crystal, method, remark, result
single Mo atom adsorbed on a free-standing 2H-MoS2 monolayer at +2% biaxial strain, HSE06, the same atoms are lower as another defect; not checked against measurements, "E_f(q = 0), μ_Mo = μ(bcc Mo) 4.33 eV; zero-charge formation energy in Mo-rich growth conditions 4.33 eV; zero-charge formation energy in S-rich growth conditions 7.22 eV"
N on S's site beside N on S's site in the same plane in free-standing monolayer 2H-WS2, r2SCAN+rVV10, not checked against measurements, zero-charge formation energy from gaseous N2 and α-S 3.10 eV
interstitial vanadium inside the layer in free-standing monolayer 2H-WSe2, HSE06, the same atoms are lower as another defect; a hybrid suits the metal reservoir poorly; not checked against measurements, "E_f(q = 0), μ_V = μ(bcc V) 3.05 eV"